Computed values

r²SCAN predicts that Sc₂CoNi₂ (Immm, no. 71) has a Fermi-level DOS projected onto Sc 3d orbitals (per eV per Sc atom) of 0.65, a Fermi-level DOS projected onto Co 3d orbitals (per eV per Co atom) of 0.51 and a Fermi-level DOS projected onto Ni 3d orbitals (per eV per Ni atom) of 0.28.

r²SCAN predicts that Sr₃V₅S₁₁ (C2/c, no. 15) has a distance between the nearest vanadium and sulfur atoms of 2.28 angstrom and a distance between the nearest strontium and sulfur atoms of 3.03 angstrom.